Simulation summary

Formula  Symmetry  Case  Functional  Remark  net spin moment [μB per atom]
orthorhombic Mg5TiAl2  C222, No. 21  -  LDA  -  0.00
cubic HfIrCoAl  F-43m, No. 216  -  TPSS  -  0.25
cubic CoNi3S4  P-43m, No. 215  -  r2SCAN  -  0.18
monoclinic MnRh2  C2/m, No. 12  on the lattice of MnPd2  BLYP  -  1.15
cubic CrCu3Te4  P-43m, No. 215  -  MS-B86bl  -  0.13
tetragonal SrMgMnPt2  I-4m2, No. 119  -  BLYP  not the ground state  0.86
TiAu2  I4/mmm  -  PBEsol  -  0.09
rhombohedral MoCl3  R-3c, No. 167  -  LDA+U+SOC  -  0.00
LaCoNiAs2  I-4m2  -3% uniaxial strain along [001]  PBEsol+SOC  -  0.09
trigonal SrNi2F6  P-31m, No. 162  -  PBEsol+SOC  -  0.44
Fe3Pt6MnNi2  C2/m  -  HISS  not the ground state; doubtful: it relaxed to a cell whose proportions differ from the given one's by over 8%  1.57
cubic Nb3CrC4  Pm-3m, No. 221  +2% biaxial strain in the (001) plane, other dimensions held  HSE06  -  0.30